Computed values

We ran PBEsol on neutral O at an interstitial site in C49 HfSi$_{2}$ (30-atom cell, Hf-rich) and found that its formation energy is -1.27 eV.
When a neutral Mg-site vacancy in ordered Mg$_{0.5}$Cd$_{0.5}$S (P3m1) (36-atom cell, from the pure elements) is calculated with PBE, the formation energy is 5.84 eV.
When CoSnO3 (R32) is calculated with rigid-ion Morse (force field), the shear modulus (Hill average) is 73.81 GPa, the Young's modulus (Hill average) is 190.8 GPa, the elastic constant C11 is 253.8 GPa, the elastic constant C12 is 106.2 GPa, the elastic constant C13 is 95.50 GPa and the elastic constant C33 is 276.6 GPa.
When the (010) surface of Na2CoGaO4 (C2/m) (7.3 Å film) is calculated with r2SCAN+rVV10, the calculated band gap is 0.63 eV.
When ordered Sn$_{0.5}$Si$_{2}$Ge$_{1.5}$C (Cm) is calculated with PET-OMAD-S (machine-learned potential), the formation energy is 0.21 eV/atom.
When ordered Hf$_{0.25}$Zr$_{0.25}$Ti$_{0.5}$O$_{2}$ (I-4) is calculated with LDA, the calculated band gap is 3.13 eV.
We ran optB86b-vdW on a two-dimensional crystal of 1T-Se$_{2}$Ti (P-3m1) (1 layer) and found that its work function is 5.44 eV.
When Si on the C site (site 2 of 2) in zeta-C$_{3}$Nb$_{4}$ (1 in 12) is calculated with PBE, the density of states within about 0.4 eV of the Fermi level is 0.374 states/eV per atom.
When a (010) slab of ordered Hf$_{0.75}$Zr$_{0.25}$O$_{2}$ (Immm) (10.3 Å film) is calculated with HSE06@PBE, the electron affinity is 3.66 eV.
When InN$_{3}$Sc$_{2}$ (I4/mmm) is calculated with PBE, the volume is 12.0 Å³/atom.
When Mo on the W site in NbSe$_{4}$W (P-3m1) (1 in 6) is calculated with LDA (remark: doubtful: it includes the strain energy of another functional's geometry), the substitution energy is -0.50 eV.
We ran PBE0@PBE on a sheet of BiSbSTe2 (R3m) (2 layers) and found that its calculated smallest direct gap is 1.397 eV.
We ran r2SCAN on ordered Sc$_{0.6}$In$_{0.4}$N (C2/m) and found that its volume is 11.9 Å³/atom.
When Si on the As site (site 4 of 4) in ordered Ga$_{0.5}$Al$_{0.5}$As (Cm) (under -0.8% of biaxial strain in the (100) plane ({0001} on the underlying hexagonal axes), 1 in 16) is calculated with PBEsol, the calculated widest gap near the Fermi level is 0.733 eV and the calculated gap between filled and empty levels is 0.000 eV.
We ran PBE+D3(BJ) on Bi on the Te site in ordered CdSe$_{0.5}$Te$_{0.5}$ (P3m1) (1 in 9) (remark: doubtful: it includes the strain energy of another functional's geometry) and found that its substitution energy is 1.87 eV.
When a (10-10) slab of wurtzite InN (P6$_{3}$mc) (6.1 Å film) is calculated with LDA (remark: doubtful: it includes the strain energy of another functional's geometry), the surface energy is 1.35 J/m2.
We ran rev-vdW-DF2 on a two-dimensional crystal of I-Cu$_{2}$S$_{4}$W (I-42m) (1 layer) and found that its ionization energy is 5.84 eV.
When a (11-20) slab of ordered Ge$_{0.25}$Si$_{0.75}$ (R3m) (7.8 Å film, hydrogen-capped) is calculated with MS2, the calculated band gap is 1.65 eV.
We ran revPBE on a (11-20) slab of Al$_{2}$GaP$_{3}$ (P3m1) (5.8 Å film) and found that its electron affinity is 4.96 eV.
When the (10-10) surface of hexagonal diamond Sn (P63/mmc) (8.0 Å film, hydrogen-capped) is calculated with PBEsol, the calculated smallest direct gap is 0.610 eV. Experiment gives bulk Sn (α, Fd-3m) a band gap of 0.0 eV (0 K).
We ran PBEsol on the (010) surface of Ga4AsSb3 (Cm) (4.3 Å film) and found that its calculated band gap is 1.02 eV. Measurements on bulk GaAs0.25Sb0.75 (alloy, F-43m) find a band gap of 0.68 eV (polycrystal, 300 K, optical).
We ran r2SCAN on a neutral Te-site vacancy (next to 2 Cd and 2 Zn) in CdSTe$_{2}$Zn$_{2}$ (Cm) (36-atom cell) and found that its mean outward shift of the defect site's first shell of neighbours is -0.125 Å and its largest shift of a host atom is 0.790 Å.
We ran LAK on a (110) slab of AlO$_{4}$Ta (C2/m) (7.2 Å film) and found that its electron affinity is 3.00 eV.
We ran HSE06@PBE on ordered Sn$_{0.25}$Si$_{0.75}$O$_{2}$ (Cmmm) and found that its calculated band gap is 5.39 eV.
We ran r2SCAN on neutral H at an interstitial site in CSZr$_{2}$ MAX phase (32-atom cell, from the pure elements) (remark: doubtful: it includes the strain energy of another functional's geometry) and found that its formation energy is 1.28 eV.
When Cd incorporated on the Al sublattice in a sheet of aluminum chloride (site fraction 1/8) is calculated with PBE, the substitution energy is 3.83 eV.
When a (001) slab of C$_{3}$NbTa$_{2}$ (I4/mmm) (13.5 Å film) is calculated with PBE, the surface energy is 1.40 J/m2.
When Bi substituting for Mo (next to 4 S and 2 Se) in a sheet of MoSSe (12.5% Bi) is calculated with r2SCAN (remark: doubtful: the moment doesn't fit the electron count, so bands are partly filled on this k-mesh), the net spin moment of the cell is 0.778 μB and the largest spin moment on one atom is 0.176 μB.
We ran PBE on a (10-11)-oriented slab of Zr (about 10 Å thick, with Y for the outermost Zr) and found that its mean distance to the nearest neighbour is 3.128 Å, its height between the outermost atoms is 8.143 Å and its distance from a replaced site to the nearest atom of the rest of the film is 3.249 Å.
We ran PBE+D3(BJ) on a sheet of LiC12 (P6/mmm) (1 layer) and found that its formation energy is -0.04 eV/atom.
When ordered MgSi$_{0.5}$Ge$_{0.5}$O$_{3}$ (Cm) is calculated with PBE (remark: doubtful), the hole mass (harmonic mean over directions) is 2.540 m_e.
We ran PET-MAD-S 1.6+D3(BJ) (machine-learned potential) on InGaS2 (R3m) and found that its formation energy is -0.77 eV/atom.